Computed values

compound, theory, remark, low-frequency dielectric constant
amorphous Ge0.35Te0.17Se0.48, r2SCAN meta-GGA, a learned potential made the glass, 13.2
"amorphous SiC (atomic ratio Si:C = 50:50, density 2.694 g/cm³)", r2SCAN meta-GGA, a learned potential made the glass, 14.0
"amorphous hafnium yttrium aluminum lanthanum oxynitride (Y/(Hf+Y+Al+La) = 0.2, Al/(Hf+Y+Al+La) = 0.17, La/(Hf+Y+Al+La) = 0.15, N/(N+O) = 0.5)", r2SCAN meta-GGA, a learned potential made the glass, 20.7
amorphous Si0.58Na0.3Ba0.12O1.43, r2SCAN meta-GGA, a learned potential made the glass, 7.02
amorphous Ti0.51Mg0.49O1.51, r2SCAN meta-GGA, a learned potential made the glass, 20.3
amorphous Si0.88P0.12O2.06, r2SCAN meta-GGA, a learned potential made the glass, 4.11
amorphous Ta0.87Ti0.13O2.43, r2SCAN meta-GGA, a learned potential made the glass, 22.2
amorphous Y0.3Ta0.26Ti0.26Al0.18O1.89, r2SCAN meta-GGA, a learned potential made the glass, 19.0
amorphous hafnium oxynitride (N/(N+O) = 0.49), r2SCAN meta-GGA, a learned potential made the glass, 28.5
amorphous Sn0.08Se0.92, r2SCAN meta-GGA, a learned potential made the glass, 9.14
amorphous Zr58Al37Ti5 oxide, r2SCAN meta-GGA, a learned potential made the glass, 18.7
"amorphous hafnium silicon zirconium oxynitride (Si/(Hf+Si+Zr) = 0.15, Zr/(Hf+Si+Zr) = 0.08, N/(N+O) = 0.42)", r2SCAN meta-GGA, a learned potential made the glass, 22.0
amorphous In0.51Sn0.42Ga0.07Ox, r2SCAN meta-GGA, a learned potential made the glass, 13.9
amorphous Ta47Y30Hf23 oxide, r2SCAN meta-GGA, a learned potential made the glass, 19.5
amorphous In70Sn25Si5 oxide, r2SCAN meta-GGA, a learned potential made the glass, 15.1
amorphous Zn0.44Si0.23Sn0.22In0.11O1.51, r2SCAN meta-GGA, a learned potential made the glass, 12.2
amorphous Al0.68Si0.21Hf0.11O1.66, r2SCAN meta-GGA, a learned potential made the glass, 7.70
amorphous Si0.5Na0.29B0.21O1.46, r2SCAN meta-GGA, a learned potential made the glass, 5.07
amorphous Ge0.21As0.42Se0.37, r2SCAN meta-GGA, a learned potential made the glass, 12.8
amorphous Zn0.36Ga0.25Hf0.25Sn0.14O1.52, r2SCAN meta-GGA, a learned potential made the glass, 14.4
amorphous Ga0.29Ge0.38Se0.33, r2SCAN meta-GGA, a learned potential made the glass, 17.3
amorphous Al0.53Si0.27Ba0.2O1.53, r2SCAN meta-GGA, a learned potential made the glass, 8.24
amorphous La0.8Al0.2Ox, r2SCAN meta-GGA, a learned potential made the glass, 23.3
amorphous In0.77W0.17Ga0.06O1.76, r2SCAN meta-GGA, a learned potential made the glass, 19.3
amorphous Si72P28 oxide, r2SCAN meta-GGA, a learned potential made the glass, 4.17
amorphous Al72La19Hf9 oxynitride with 7% N, r2SCAN meta-GGA, a learned potential made the glass, 13.0
amorphous Si77Mg23 oxynitride with 32% N, r2SCAN meta-GGA, a learned potential made the glass, 6.80
amorphous Ti0.6Al0.4O1.8, r2SCAN meta-GGA, a learned potential made the glass, 17.6
amorphous Hf84La16 oxide, r2SCAN meta-GGA, a learned potential made the glass, 20.7
"amorphous zirconium hafnium oxynitride (Hf/(Zr+Hf) = 0.42, N/(N+O) = 0.2)", r2SCAN meta-GGA, a learned potential made the glass, 23.8
amorphous Ta74Si14Ge12 oxide, r2SCAN meta-GGA, a learned potential made the glass, 13.9
"amorphous lanthanum aluminum hafnium zirconium oxynitride (Al/(La+Al+Hf+Zr) = 0.24, Hf/(La+Al+Hf+Zr) = 0.06, Zr/(La+Al+Hf+Zr) = 0.06, N/(N+O) = 0.22)", r2SCAN meta-GGA, a learned potential made the glass, 25.7